Task: estimate the GGA-PBEsol result for the (10-10) surface of PdNiGe (P-62m) (5.4 Å film).
Answer: surface energy σ 1.76 J m⁻²

Task: estimate the HSE result for the (110) surface of Zn₃Hf₅ (P4/mmm) (4.5 Å film) (remark: doubtful: it includes the strain energy of another functional's geometry).
Answer: surface energy σ 1.98 J m⁻²

Task: estimate the r²SCAN result for the (110) surface of MgCa₂PAs (Cmc2₁) (12.2 Å film).
Answer: surface energy σ 1.14 J m⁻²

Task: estimate the r2SCAN+rVV10+SOC result for the (101̄0) surface of PtRu₄ (P6₃/mmc) (9.4 Å film) (remark: doubtful: it includes the strain energy of another functional's geometry).
Answer: surface energy σ 3.23 J m⁻²

Q: What does rev-vdW-DF2 give for the (101) surface of Pt4Au (I4/m) (10.0 Å film) (remark: doubtful: it includes the strain energy of another functional's geometry)?
A: The surface energy σ is 2.16 J m⁻².

Task: estimate the r²SCAN result for the (100) surface of Pd2CuAl (I4/mmm) (10.0 Å film).
Answer: surface energy σ 1.72 J m⁻²

Q: What does PET-OMat-S (machine-learned potential) give for the (112̄0) surface of MoWTi₂C₄ (R3m) (4.6 Å film)?
A: The surface energy σ is 2.79 J m⁻².

Q: What does GGA-PBEsol give for the (100) surface of Ag₃Zr₄ (I4/mmm) (6.7 Å film)?
A: The surface energy σ is 1.80 J m⁻².

Q: What does HSE give for the (001) surface of Ni4InSn6 (I-42m) (9.4 Å film) (remark: doubtful: it includes the strain energy of another functional's geometry)?
A: The surface energy σ is 0.61 J m⁻².

Task: estimate the PET-OMat-S (machine-learned potential) result for the (010) surface of NiPd₂Te₄ (C2/m) (10.2 Å film).
Answer: surface energy σ 0.47 J m⁻²

Task: estimate the revTPSS result for the (11-20) surface of CaMg2S3 (P-3m1) (9.4 Å film) (remark: doubtful: it includes the strain energy of another functional's geometry).
Answer: surface energy σ 0.96 J m⁻²

Q: What does HSE give for the (101̄1) surface of Ag₂CaLi₂P₂ (R3̄m) (7.3 Å film) (remark: doubtful: it includes the strain energy of another functional's geometry)?
A: The surface energy σ is 0.84 J m⁻².